PBEsol run on Ni-Au-Ga compound Ni2AuGa (space group Cmmm) finished: density of states N(E) averaged over approximately EF ± 0.2 eV = 0.565 states/eV per atom, mean carrier speed at the Fermi energy = 4.004 10⁵ m/s, isotropic shear modulus μ (Hill approximation) = 53.26 GPa, Hill Young's modulus EH = 145.9 GPa, unscreened plasma energy averaged over polarisation directions = 4.896 eV, orientation-averaged ρλ product = 9.738 10⁻¹⁶ Ω m²
r²SCAN run on V4CN3 (space group P2/m) finished: λe-ph = 0.503, electron MFP at 300 K = 3.980 nm
PBEsol run on LiRuF6 (space group P312), +1.2% biaxial strain in the (0001) plane (remark: without LO-TO splitting) finished: highest Γ-point phonon frequency = 639 cm^-1
r2SCAN+D3(BJ) run on PCl2Br (space group P1), on the lattice of AsCl2Br (remark: without LO-TO splitting) finished: highest Γ-point phonon frequency = 463 cm^-1